First-principles data

## 3C-SiC (space group F-43m), In on C's site, charge +1, 2 unpaired electrons
r2SCAN meta-GGA results
remark: rough, as its electronic state depends on the k-points
distance from In to Si (the nearest Si): 2.27 Å
stretching force constant between In and Si (the nearest Si): 16.9 eV/Å²
distance from In to Si (the 2nd to 4th nearest Si): 2.33 Å
stretching force constant between In and Si (the 2nd to 4th nearest Si): 11.4 eV/Å²

## bare ZrN(100) following iodine adsorption, 7.2 × 10¹⁴ cm⁻² I added, reaction HI(g) → I(surface) + 1/2 H2(g), 0.84 nm² cell
RPBE//r2SCAN+rVV10 results
remark: not checked against measurements
mean reaction energy (from zero up to this coverage): -1.18 eV